Calculated properties

Calculations on V_O defect in amorphous In-Si oxide, In/Si = 5/1 (averaged across sites) with HSE06 + transition-state theory with r²SCAN prefactors (remark: a learned potential made the glass; not checked against measurements) yield a base-10 logarithm of the transition-state-theory rate (per second) for the lowest-barrier vacancy hop, q = +2, 100 °C of 3.6, a base-10 logarithm of the transition-state-theory rate (per second) for the lowest-barrier vacancy hop, q = +2, 250 °C of 6.3 and a base-10 logarithm of the transition-state-theory rate (per second) for the lowest-barrier vacancy hop, q = +2, 400 °C of 7.8.